Simulation summary

Sr2In3GaO8 in R-3m
functional: DFT-r2SCAN
mean atomic volume: 14 Å³ per atom